Simulation summary

Formula & Space group & Functional & Result \\
\hline
cubic Hf1 Ta3 & Fm-3m & WC & density of states within about 0.2 eV of the Fermi level 1.549 states/eV per atom; mean Fermi velocity 4.782 10⁵ m/s \\
hexagonal C1 S1 Ti2 & P6$_{3}$/mmc & LDA & density of states within about 0.2 eV of the Fermi level 0.262 states/eV per atom \\